PBEsol on r²SCAN+rVV10 geometries gives an unsupported 6-cation-layer ZrO2 (001) slab cleaved from the monoclinic P21/c phase (1 Sn (on Zr) per 54 Å² 2×1 cell, clean faces, dopants in the first cation layer) (remark: the same calculation in r2SCAN+rVV10 missed its lab check) a segregation energy from the film's middle (negative if favorable) of -0.152 eV per Sn.